First-principles data

MgHgSe2 in I-42d (temperature: 300) was studied in r²SCAN, where its lattice thermal conductivity along c at 300 K by the Boltzmann equation in r2SCAN equals 0.83 W/(m K).
Within G₀W₀@r2SCAN (with r2SCAN's spin-orbit coupling added), Lu2SrSe4 in Pnma is found to have a calculated least direct gap by G0W0 with spin-orbit coupling of 2.72 eV and a calculated excess of the least direct gap over the band gap by G0W0 with spin-orbit coupling of 0.00 eV.
Within an optimally tuned hybrid (PBE-based), Zn3SeS2 in Cc is found to have a tuned share of exact exchange at short range of 34.9 % and a spread of the Wannier function that it's tuned on of 2.97 Å².
Within GGA-PBEsol, Cd2Hg in I4/mmm is found to have a formation energy of -0.02 eV per atom.
Within r²SCAN, the (0001) face of GaNb4C2 in P6_3/mmc is found to have a surface energy of 2.49 J/m².
Within r²SCAN, BiLaO4 in C2/c is found to have a calculated band gap of 1.45 eV.
Within r²SCAN, TiSc2N3 in I4/mmm is found to have a resistivity at 300 K of a square wire 8 nm wide in r2SCAN, with any correction for spin-orbit coupling of 25.4 μΩ cm, a Drude lifetime of the electrons at 300 K in r2SCAN, with any correction for spin-orbit coupling of 10.6 fs, a phonon-limited resistivity at 77 K by Ziman's formula in r2SCAN, with any correction for spin-orbit coupling of 1.50 μΩ cm, a plasma energy in r2SCAN, with any correction for spin-orbit coupling of 5.00 eV, a rise of the phonon-limited resistivity with temperature at 300 K in r2SCAN, with any correction for spin-orbit coupling of 0.447 % per K and a ratio of the highest to the lowest resistivity by direction in r2SCAN, with any correction for spin-orbit coupling of 1.44.
GaS in R3m was studied in a calculation of effective masses (r2SCAN on HSE06+D3's structure, without spin-orbit coupling), where its holes' distance to the next band at their edge equals 1.65 eV.